{"compound": "(10-10)-oriented hexagonal TiCoAl surface", "space_group": "P6_3/mmc", "system": "7.2 Å thick film", "method": "GGA-PBEsol", "electronic density of states near the Fermi level (within about 0.2 eV) [states/eV per atom]": 0.655}